{"formula": "cubic N1 Ti1", "sg": "Fm-3m", "case": "cleavage fracture on a (100) plane decorated with W_Ti substitutional defects, areal density of W 2.79 per nm² (1 every 4 planar primitive cells), neutral cell, cut across a 2.12 Å interlayer gap, mixed Ti/N termination on each face", "xc": "RPBE on rescaled r²SCAN geometries", "remark": "not checked against measurements", "change in unrelaxed cleavage energy per W atom with respect to the pristine crystal [eV]": 0.17, "maximum traction under rigid separation (estimated at the r2SCAN peak-traction opening) [GPa]": 28.8, "relative shift of the maximum traction from the pure-crystal value, estimated at the opening of maximum traction in r2SCAN [%]": 6.8}